DFT results

PtNiSe2 (R3m) by PBE+D3(BJ) → electronic density of states near the Fermi level (within about 0.2 eV) 0.564 states/eV per atom, mean carrier speed at the Fermi energy 5.767 10⁵ m/s
Al5P4As (I-4), (100) surface, 13.2 Å film by DFT-PBE → mean nearest-neighbor separation 2.369 Å, slab thickness d between the centres of the outermost atoms 12.37 Å, shortest interatomic distance 2.318 Å
rhombohedral In2O3, molybdenum substituting for indium, on 1 of 16 sublattice sites by DFT-PBEsol (remark: doubtful: the moment doesn't fit the electron count, so bands are partly filled on this k-mesh) → total magnetization of the cell 2.482 μ_B, highest spin magnetic moment among all atomic sites 1.205 μ_B
Li2CrO3 (lithium chromium oxide) (C2/c, no. 15), (001) face, film thickness 7.0 Å by DFT-PBE → mean nearest-neighbor separation 1.814 Å, slab thickness d between the centres of the outermost atoms 6.408 Å, shortest interatomic distance 1.696 Å
α-SnSe (Pnma, no. 62), free-standing 2D crystal, 1-layer slab by DFT (LDA) (remark: doubtful: it includes the strain energy of another functional's geometry) → formation energy from the elements -0.26 eV/atom
CoNiSi4 (cobalt nickel silicide) (P4/mmm, no. 123), (101) face, film thickness 6.2 Å by SevenNet-l3i5 (machine-learned potential) → E_surf 1.30 J m⁻²
WTiO4 (tungsten titanium oxide) (Cm, no. 8) by DFT-r2SCAN → average distance d_avg from W to the 6 nearest atoms 1.998 Å
Sn4S5Se3, sheet by DFT-PBEsol → a-axis length 3.703 Å, lattice parameter b 12.79 Å, mean nearest-neighbor separation 2.600 Å, vertical height h between the lowest and highest atoms 3.379 Å, average distance d_avg from Sn to the 6 nearest atoms 2.620 Å